Calculations on Cu5I6Li (No. 156) with r²SCAN+rVV10 yield a mean atomic volume of 26.9 Å³ per atom.
Calculations on Au3CaIn3 (No. 59) with r2SCAN yield a density ρ of 10.12 g/cm3, a decomposition energy ΔE_d (compound minus competing phases) of 9 meV atom⁻¹, a cohesive energy of the solid of 3.31 eV per atom and a DOS(E_F) of 0.32 per eV per atom.
With G₀W₀@r²SCAN, before the exciton, we obtain for RbTlO2 (R-3m) a theoretical G0W0 band gap without excitonic effects of 2.14 eV.
Calculations on IrSb (P63/mmc) with r²SCAN+rVV10 yield a mean atomic volume of 19.4 Å³ per atom.
Calculations on CrMoO7V (No. 2) (temperature: 300, grain: 50) with Boltzmann equation in PET-OMat, on a structure that the potential relaxed and DFT didn't (remark: without scattering by spins) yield a mean lattice thermal conductivity κ_L at 300 K (BTE, machine learning potential) of 2.94 W/m-K, a κ_ph at 300 K along the most thermally conductive direction, from the BTE using a machine learning potential (MLP) of 4.05 W/m-K, a lowest principal lattice thermal conductivity (LTC) at 300 K from a phonon BTE calculation with a machine learning potential (MLP) of 2.10 W/m-K, a ratio of κ_L along the most conductive direction to that along the least conductive at 300 K (Boltzmann transport, ML interatomic potential) of 1.93, an orientation-averaged phonon thermal conductivity at 300 K excluding phonon-isotope scattering (BTE with MLIP force constants) of 2.96 W/m-K and a κ_ph(300 K) along a from Boltzmann transport with a machine-learned force field of 3.88 W/m-K.
With r2SCAN, we obtain for Cl6IrMn (No. 225) a magnetic moment per atom of 0.75 μ_B/atom.
Calculations on Mg2N2Zn (No. 139) with HSE06 yield a formation energy per atom of -0.46 eV per atom.
Calculations on AuTl8(110) (No. 139) with r2SCAN yield a surface energy σ of 0.27 J/m2.
Calculations on AlBeGaTe4 (No. 82) with Boltzmann equation in r²SCAN yield an off-diagonal fraction κ_OD/κ_L at 300 K (BTE, r2SCAN) of 0.41 %, a lattice thermal conductivity anisotropy ratio κ_max/κ_min at 300 K (BTE, r2SCAN) of 1.06, a worst-direction phonon thermal conductivity k_ph at 300 K (Boltzmann transport, r2SCAN) of 8.27 W/m-K, a ⟨Γ/ω⟩ (phonon BTE, r2SCAN, 300 K) of 0.64 % and a Tr(κ_L)/3 (r2SCAN, T = 300 K) of 8.42 W/m-K.
Calculations on NRhZr3 (No. 63) with r2SCAN yield a magnetic moment per atom of 0.00 μ_B/atom.
With HSE06, we obtain for O4S3Y4 (No. 8) a mean atomic volume of 16.9 Å³ per atom.
Calculations on Zn3MoN4 (Pmn21) with HSE06 yield a HSE06 Fermi surface complexity factor for electrons of 2.5, a HSE06 electron effective mass along the lightest direction of 1.49 m₀, a HSE06 electron effective mass along the heaviest direction of 2.58 m₀, a min[E_CB2(k) − E_CB1(k)] for k near the CBM (HSE06) of 0.01 eV, an assured Fermi surface complexity factor for electrons from HSE06 of 1.6 and an assured HSE06 electron DOS effective mass of 2.55 m₀.
With r²SCAN+rVV10, we obtain for SrSn3Se4 (Pm) a magnetic moment per atom of 0.00 μ_B/atom.
Calculations on S4Sc2Zn (No. 227) with HSE06 yield a mean atomic volume of 20.7 Å³ per atom.
Calculations on Cu2PdSc2 (No. 139) with phonons alone in r²SCAN, at 300 K yield an electron λ_mfp (300 K, r2SCAN, any SOC correction applied) of 10.4 nm and a phonon-limited electrical resistivity at 300 K of 14.22 uOhm cm.
Calculations on Fe4RhSi (No. 123) with r²SCAN+DMFT at 600 K with a fixed double counting, paramagnetic, with an assumed rate for phonons yield a DMFT resistivity at 600 K of 123 uOhm cm and a S (DMFT, 600 K) of 7.5 μV K⁻¹.